Within transition-state theory on r2SCAN+rVV10, the reaction N-H* + SnCl4 → N-SnCl3* + HCl on amorphous Si₂N₂O substrate exposing 1.7 NH₂, 3.4 OH and 3.4 NH sites per square nanometer (1.18 nm² supercell, gas pressure 10 Pa) (remark: this method missed its lab check on sticking probabilities; a higher saddle may lie on the way; an upper limit; its edge-sharing tetrahedra may be unusually reactive; one patch of a glass that a learned potential made; the slab has a lower form) is found to have a log10 of the net turnover frequency in s⁻¹ at 150 °C, neglecting competing reactions of 1.2, a log10 of the net turnover frequency in s⁻¹ at 250 °C, neglecting competing reactions of 2.2, a log10 of the net turnover frequency in s⁻¹ at 350 °C, neglecting competing reactions of 2.2 and a log10 of the net turnover frequency in s⁻¹ at 450 °C, neglecting competing reactions of 2.0. Within transition-state theory on HSE06-D3(BJ)//r2SCAN+rVV10, the reaction MoCl5 → MoCl4* + Cl* at a full inhibitor layer of (dimethylamino)trimethylsilane (bound by SiMe3(NMe2) + H* → SiC3H9* + C2H7N; 2.5 per nm²) on a-HfO₂ (6.7 OH/nm²) (1.19 nm² supercell, gas pressure 10 Pa) (remark: not checked against measurements; one patch of a glass that a learned potential made; the product can fall back, so it assumes a further step that takes 1 s; with estimated vibrations) is found to have a log10 of the net turnover frequency in s⁻¹ at 250 °C, neglecting competing reactions of -13.9, a log10 of the net turnover frequency in s⁻¹ at 400 °C, neglecting competing reactions of -13.9 and a log10 of the net turnover frequency in s⁻¹ at 550 °C, neglecting competing reactions of -13.9. Within transition-state theory on HSE06-D3(BJ)//r2SCAN+rVV10, the reaction N-H* + BuCCH → N-(BuCCH·H)* (BuCCH = 1-hexyne) on amorphous Si₃N₄ with surface densities of 4.3 NH₂ and 4.3 NH per nm² (1.16 nm² supercell, gas pressure 10 Pa) (remark: r2SCAN+rVV10 missed its lab check on sticking probabilities; its edge-sharing tetrahedra may be unusually reactive; one patch of a glass that a learned potential made; the slab has a lower form; with estimated vibrations) is found to have a log10 of the net turnover frequency in s⁻¹ at 150 °C, neglecting competing reactions of -13.8, a log10 of the net turnover frequency in s⁻¹ at 250 °C, neglecting competing reactions of -11.4, a log10 of the net turnover frequency in s⁻¹ at 350 °C, neglecting competing reactions of -9.8 and a log10 of the net turnover frequency in s⁻¹ at 450 °C, neglecting competing reactions of -8.7. Within transition-state theory on optB88-vdW//r2SCAN+rVV10, the reaction HfCp2Cl2 → C10H9Cl2Hf* + H* (by C-H scission; HfCp2Cl2 = dichlorobis(cyclopentadienyl)hafnium) at a full inhibitor layer of (dimethylamino)trimethylsilane (bound by SiMe3(NMe2) → SiC5H14N* + ½ H2; 2.0 per nm²) on clean W(110) (1.48 nm² supercell, gas pressure 10 Pa) (remark: not checked against measurements; from a constrained structure, not a true saddle; the inhibitors move aside, over an unknown barrier; the top may be a constrained point on the way into the layer; with estimated vibrations) is found to have a log10 of the net turnover frequency in s⁻¹ at 150 °C, neglecting competing reactions of -2.3, a log10 of the net turnover frequency in s⁻¹ at 250 °C, neglecting competing reactions of -2.2 and a log10 of the net turnover frequency in s⁻¹ at 350 °C, neglecting competing reactions of -2.1. Within transition-state theory on HSE06-D3(BJ)//r2SCAN+rVV10, the reaction Ru(dmbd)(CO)3 → Ru(dmbd)(CO)2* + CO (Ru(dmbd)(CO)3 = tricarbonyl(2,3-dimethylbutadiene)ruthenium) on AlN(0001) surface terminated by NH₂ on three quarters of the top Al and by NH₃ on the remaining quarter (1.00 nm² supercell, gas pressure 10 Pa) (remark: r2SCAN+rVV10 missed its lab check on sticking probabilities; a lower path may exist; the polar slab has an unscreened field; the saddle may be that of another motion) is found to have a log10 of the net turnover frequency in s⁻¹ at 150 °C, neglecting competing reactions of -14.7, a log10 of the net turnover frequency in s⁻¹ at 250 °C, neglecting competing reactions of -11.9, a log10 of the net turnover frequency in s⁻¹ at 350 °C, neglecting competing reactions of -9.9 and a log10 of the net turnover frequency in s⁻¹ at 450 °C, neglecting competing reactions of -8.5. The reaction O-H* + MoCl5 → O-MoCl4* + HCl at a full inhibitor layer of benzotriazole (bound by benzotriazole + OH* → C6H4N3* + H2O; 3.6 per nm²) on a-Al₂O₃ (7.2 OH/nm²) (1.11 nm² supercell, gas pressure 10 Pa) was studied in transition-state theory on rev-vdW-DF2//r2SCAN+rVV10 (remark: not checked against measurements; a structure isn't fully relaxed; from a constrained structure, not a true saddle; one patch of a glass that a learned potential made; the final products' energy is unknown; the slab has a lower form; with estimated vibrations), where its log10 of the net turnover frequency in s⁻¹ at 250 °C, neglecting competing reactions equals -35.2, its log10 of the net turnover frequency in s⁻¹ at 400 °C, neglecting competing reactions equals -27.9 and its log10 of the net turnover frequency in s⁻¹ at 550 °C, neglecting competing reactions equals -23.2. Within transition-state theory on r2SCAN+rVV10, the reaction O-[C8H11O2Si]* + MoO2Cl2 → O-MoOCl2(O[C8H11O2Si])* at a full inhibitor layer of trimethoxy(phenyl)silane (bound by SiPh(OMe)3 + H* → SiC8H11O2* + CH4O; 2.1 per nm²) on a-SiO₂ (4.1 OH/nm²) (1.45 nm² supercell, gas pressure 10 Pa) (remark: not checked against measurements; one patch of a glass that a learned potential made; the product can fall back, so it assumes a further step that takes 1 s; the slab has a lower form; with estimated vibrations) is found to have a log10 of the net turnover frequency in s⁻¹ at 250 °C, neglecting competing reactions of -7.5, a log10 of the net turnover frequency in s⁻¹ at 400 °C, neglecting competing reactions of -8.7 and a log10 of the net turnover frequency in s⁻¹ at 550 °C, neglecting competing reactions of -9.6. Within transition-state theory on r2SCAN+rVV10, the reaction C6H6 → C6H5* + H* (by C-H scission, on the surface's metal atoms) on pristine TiN(100) (1.16 nm² supercell, gas pressure 10 Pa) (remark: this method missed its lab check on sticking probabilities; assumes that the H is carried off; its electronic state is in doubt) is found to have a log10 of the net turnover frequency in s⁻¹ at 150 °C, neglecting competing reactions of -9.9, a log10 of the net turnover frequency in s⁻¹ at 250 °C, neglecting competing reactions of -7.7, a log10 of the net turnover frequency in s⁻¹ at 350 °C, neglecting competing reactions of -6.1 and a log10 of the net turnover frequency in s⁻¹ at 450 °C, neglecting competing reactions of -4.9. Within transition-state theory on rev-vdW-DF2//r2SCAN+rVV10, the reaction MoCl5 → MoCl5* (between the inhibitors) at a full inhibitor layer of butanethiol (bound by BuSH → C4H9S* + ½ H2; 5.7 per nm²), less one molecule per cell, on clean Ru(0001) (1.57 nm² supercell, gas pressure 10 Pa) (remark: not checked against measurements; from a constrained structure, not a true saddle; the adsorbed precursor is ionized, so this holds only at about one per cell; the inhibitors move aside, over an unknown barrier; the top may be a constrained point on the way into the layer; with estimated vibrations) is found to have a log10 of the net turnover frequency in s⁻¹ at 250 °C, neglecting competing reactions of 4.1, a log10 of the net turnover frequency in s⁻¹ at 400 °C, neglecting competing reactions of 4.1 and a log10 of the net turnover frequency in s⁻¹ at 550 °C, neglecting competing reactions of 2.9. The reaction Ru(dmbd)(CO)3 → Ru(dmbd)(CO)2* + CO (Ru(dmbd)(CO)3 = tricarbonyl(2,3-dimethylbutadiene)ruthenium) on a-Ta₂O₅ (4.7 OH/nm²) (1.27 nm² supercell, gas pressure 10 Pa) was studied in transition-state theory on optB88-vdW//r2SCAN+rVV10 (remark: r2SCAN+rVV10 missed its lab check on sticking probabilities; one patch of a glass that a learned potential made; other bonds change too; the slab has a lower form), where its log10 of the net turnover frequency in s⁻¹ at 150 °C, neglecting competing reactions equals -6.5, its log10 of the net turnover frequency in s⁻¹ at 250 °C, neglecting competing reactions equals -5.0, its log10 of the net turnover frequency in s⁻¹ at 350 °C, neglecting competing reactions equals -4.4 and its log10 of the net turnover frequency in s⁻¹ at 450 °C, neglecting competing reactions equals -3.8. Within transition-state theory on rev-vdW-DF2//r2SCAN+rVV10, the reaction Hf(NMe2)4 → C8H23HfN4* + H* (by C-H scission; Hf(NMe2)4 = tetrakis(dimethylamido)hafnium) at a full inhibitor layer of hexafluoroacetylacetone (enol) (bound by Hhfac → C5HO2F6* + ½ H2; 2.7 per nm²), less one molecule per cell, on clean Cu(111) (1.48 nm² supercell, gas pressure 10 Pa) (remark: not checked against measurements; a product has no bond to the surface, and might desorb; an unconfirmed saddle; assumes that the H is carried off; the inhibitors move aside, over an unknown barrier; with estimated vibrations) is found to have a log10 of the net turnover frequency in s⁻¹ at 150 °C, neglecting competing reactions of -1.9, a log10 of the net turnover frequency in s⁻¹ at 250 °C, neglecting competing reactions of -2.6 and a log10 of the net turnover frequency in s⁻¹ at 350 °C, neglecting competing reactions of -3.0. Within transition-state theory on rev-vdW-DF2//r2SCAN+rVV10, the reaction O-H* + Ru(tmm)(CO)3 → O-Ru(CO)3(tmm·H)* (Ru(tmm)(CO)3 = tricarbonyl(trimethylenemethane)ruthenium) at a full inhibitor layer of aniline (bound by aniline + OH* → C6H6N* + H2O; 2.3 per nm²) on hydroxylated (-111) surface of monoclinic ZrO₂, with 4.5 bridging OH groups per nm² (1.33 nm² supercell, gas pressure 10 Pa) (remark: not checked against measurements; from a constrained structure, not a true saddle; the product can fall back, so it assumes a further step that takes 1 s; the true top may be higher; with estimated vibrations) is found to have a log10 of the net turnover frequency in s⁻¹ at 150 °C, neglecting competing reactions of -17.9, a log10 of the net turnover frequency in s⁻¹ at 250 °C, neglecting competing reactions of -17.1 and a log10 of the net turnover frequency in s⁻¹ at 350 °C, neglecting competing reactions of -16.5. Within transition-state theory on r2SCAN+rVV10, the reaction MoO2Cl2 → MoO2Cl* + Cl* at a full inhibitor layer of (dimethylamino)trimethylsilane (bound by SiMe3(NMe2) → SiC5H14N* + ½ H2; 1.8 per nm²) on clean Pt(111) (1.67 nm² supercell, gas pressure 10 Pa) (remark: not checked against measurements; the product can fall back, so it assumes a further step that takes 1 s; with estimated vibrations) is found to have a log10 of the net turnover frequency in s⁻¹ at 250 °C, neglecting competing reactions of -1.1, a log10 of the net turnover frequency in s⁻¹ at 400 °C, neglecting competing reactions of -3.7 and a log10 of the net turnover frequency in s⁻¹ at 550 °C, neglecting competing reactions of -5.4. Within transition-state theory on r2SCAN+rVV10, the reaction Ru(tmm)(CO)3 → Ru(tmm)(CO)2* + CO* (Ru(tmm)(CO)3 = tricarbonyl(trimethylenemethane)ruthenium) at a full inhibitor layer of acetic acid (bound by AcOH → C2H3O* + O* + ½ H2; 3.9 per nm²) on clean Mo(110) (1.54 nm² supercell, gas pressure 10 Pa) (remark: not checked against measurements; from a constrained structure, not a true saddle; the product can fall back, so it assumes a further step that takes 1 s; with estimated vibrations) is found to have a log10 of the net turnover frequency in s⁻¹ at 150 °C, neglecting competing reactions of -7.4, a log10 of the net turnover frequency in s⁻¹ at 250 °C, neglecting competing reactions of -7.8 and a log10 of the net turnover frequency in s⁻¹ at 350 °C, neglecting competing reactions of -9.0. The reaction Ru(CO)3(tmm·H)* + H2 → Ru(CO)2(tmm·H)(H2)* + CO on amorphous TiO₂ surface with 4.1 OH groups per nm² after Ru(tmm)(CO)₃ reacts with O-H* to form O-Ru(CO)₃(tmm·H)* (1.46 nm² supercell, gas pressure 10 Pa) was studied in transition-state theory on HSE06-D3(BJ)//r2SCAN+rVV10 (remark: not checked against measurements; a lower path may exist; one patch of a glass that a learned potential made; with estimated vibrations), where its log10 of the net turnover frequency in s⁻¹ at 150 °C, neglecting competing reactions equals -13.4, its log10 of the net turnover frequency in s⁻¹ at 250 °C, neglecting competing reactions equals -10.2, its log10 of the net turnover frequency in s⁻¹ at 350 °C, neglecting competing reactions equals -8.0 and its log10 of the net turnover frequency in s⁻¹ at 450 °C, neglecting competing reactions equals -6.4. The reaction [C4H12NSi]H* + Hf(NMe2)4 → [C4H12NSi]Hf(NMe2)3* + HNMe2 (Hf(NMe2)4 = tetrakis(dimethylamido)hafnium) at a full inhibitor layer of bis(dimethylamino)dimethylsilane (bound by SiMe2(NMe2)2 + 2 H* → SiC4H13N* + C2H7N; 2.0 per nm²), less one molecule per cell, on a-WO₃ surface (4.1 OH nm⁻²) representing the native oxide of tungsten (1.46 nm² supercell, gas pressure 10 Pa) was studied in transition-state theory on rev-vdW-DF2//r2SCAN+rVV10 (remark: not checked against measurements; one patch of a glass that a learned potential made; with estimated vibrations), where its log10 of the net turnover frequency in s⁻¹ at 150 °C, neglecting competing reactions equals -5.8, its log10 of the net turnover frequency in s⁻¹ at 250 °C, neglecting competing reactions equals -5.4 and its log10 of the net turnover frequency in s⁻¹ at 350 °C, neglecting competing reactions equals -5.2. The reaction [C5H14NSi]* + MoO2Cl2 → Cl* + [C5H14NSi]MoO2Cl* at a full inhibitor layer of (dimethylamino)trimethylsilane (bound by SiMe3(NMe2) → SiC5H14N* + ½ H2; 2.0 per nm²) on clean Co(0001) (1.47 nm² supercell, gas pressure 10 Pa) was studied in transition-state theory on rev-vdW-DF2//r2SCAN+rVV10 (remark: not checked against measurements; an upper limit; other bonds change too; with estimated vibrations), where its log10 of the net turnover frequency in s⁻¹ at 250 °C, neglecting competing reactions equals 4.2, its log10 of the net turnover frequency in s⁻¹ at 400 °C, neglecting competing reactions equals 4.2 and its log10 of the net turnover frequency in s⁻¹ at 550 °C, neglecting competing reactions equals 4.0.